| Crystal | Symmetry | Functional | Result |
|---|---|---|---|
| hexagonal Sr5(PO4)3Br | P63/m, no. 176 | r²SCAN | P 3p orbital occupancy per atom 1.0; occupied P 3p band center relative to the valence band maximum -4.64 eV; O 2p orbital occupancy per atom 5.1; occupied O 2p band center relative to the valence band maximum -2.33 eV; Br 4p orbital occupancy per atom 5.7; occupied Br 4p band center relative to the valence band maximum -1.44 eV |
| triclinic LiC5H3O4N2·H2O | P1, no. 1 | r2SCAN+rVV10 | H 1s orbital occupancy per atom 0.5; occupied H 1s band center relative to the valence band maximum -6.70 eV |
| orthorhombic Zr2Zn3Ga3 | Pmmm, no. 47 | r²SCAN | Ga 4p orbital occupancy per atom 2.5; gallium 4p band centre (filled states only, Fermi level at zero) -3.39 eV |
| rhombohedral Y3MgPd8 | R3m, no. 160 | r²SCAN | Y 4d orbital occupancy per atom 2.0; yttrium 4d band centre (filled states only, Fermi level at zero) -2.67 eV; Pd 4d orbital occupancy per atom 9.3; palladium 4d band centre (filled states only, Fermi level at zero) -3.09 eV |